DFT results

1. gaseous PtCpMe3⁺, doublet, cation of: (cyclopentadienyl)trimethylplatinum: ωB97X-D3(BJ) shortest Pt-C distance (center to ligand) 2.037 Å, longest Pt-C distance (center to ligand) 2.367 Å, smallest C-Pt-C angle 83 degrees, largest C-Pt-C angle 92 degrees, smallest C-Pt-Cp angle 118 degrees, largest C-Pt-Cp angle 131 degrees